Simulation summary

B2 cobalt aluminide(110) surface, film thickness 7.9 Å / PBE / DOS within ~0.2 eV of E_F 0.650 states/eV per atom
diplatinum silicide(010) surface (Pnma, orthorhombic), film thickness 3.6 Å / WC (remark: doubtful) / DOS within ~0.2 eV of E_F 0.397 states/eV per atom
AuCu3Sn4(010) surface (C2/m, monoclinic), film thickness 6.3 Å / RPBE / DOS within ~0.2 eV of E_F 0.477 states/eV per atom
hexagonal close-packed palladium(0001) surface, film thickness 4.6 Å / PW91 / DOS within ~0.2 eV of E_F 2.334 states/eV per atom
GaTaTe4 (P2/m, monoclinic), 2D form, N = 3 layers / PBE+rVV10L / DOS within ~0.2 eV of E_F 0.487 states/eV per atom
PbGeCSi(11-20) surface (R3m, rhombohedral), film thickness 5.7 Å / PBEsol / DOS within ~0.2 eV of E_F 0.547 states/eV per atom
NbSnPtS6 (Cm, monoclinic), 2D form, 1-layer / PBE / DOS within ~0.2 eV of E_F 0.356 states/eV per atom
TaVO4 (Cmmm, orthorhombic) / vdW-DF / DOS within ~0.2 eV of E_F 0.504 states/eV per atom / spin polarisation near the Fermi level 91.38 % / highest spin moment of any atom 1.713 μ_B
NiZnSn2(10-10) surface (P-3m1, trigonal), film thickness 10.8 Å / LDA / DOS within ~0.2 eV of E_F 0.452 states/eV per atom
delta′-NbN (P63/mmc), (11-20) surface, 4.5 Å film / PBE / DOS within ~0.2 eV of E_F 0.768 states/eV per atom
MoGeSi (I4mm, tetragonal) / revPBE / DOS within ~0.2 eV of E_F 0.129 states/eV per atom
MnP-type tungsten phosphide (Pnma, orthorhombic) / vdW-DF-cx / DOS within ~0.2 eV of E_F 0.405 states/eV per atom
WGeSi(110) surface (I4mm, tetragonal), film thickness 11.6 Å / optB86b-vdW / DOS within ~0.2 eV of E_F 0.638 states/eV per atom
NiAs-type SnCu(10-10) surface (P6_3/mmc, hexagonal), film thickness 14.3 Å / r2SCAN / DOS within ~0.2 eV of E_F 0.448 states/eV per atom
alpha-chromium metal(111) surface, film thickness 4.9 Å / PBEsol / DOS within ~0.2 eV of E_F 1.311 states/eV per atom
Ti3CN2 (P-3m1), (10-10) surface, 5.2 Å film / PBEsol / DOS within ~0.2 eV of E_F 0.504 states/eV per atom